Crystal; Space group; System; Theory; Length of the most stretched In–P bond at 0% shear strain [angstrom]; Length of the most stretched In–P bond at 1.4% shear strain [angstrom]; Length of the most stretched In–P bond at 3.5% shear strain [angstrom]; Length of the most stretched In–P bond at 7% shear strain [angstrom]; Length of the most stretched In–P bond at 10.5% shear strain [angstrom]; Length of the most stretched In–P bond at 14% shear strain [angstrom]
InP; F-43m; ordered alloy with Si on 1 of 8 P sites, neutral In8P7Si cell of symmetry F-43m, in shear on (111) along [11-2], other stresses relaxed; r²SCAN; 2.563; 2.565; 2.568; 2.574; 2.581; 2.587